Computed values

vdW-DF-cx predicts that Mg2Zn3CdSe4Te2 (P1) (remark: doubtful: it includes the strain energy of another functional's geometry) has a formation energy of -0.70 eV per atom.
PBEsol+SOC predicts that the Mg-Au-Sn compound MgAu2Sn (P4/mmm) has a formation energy of -0.32 eV per atom.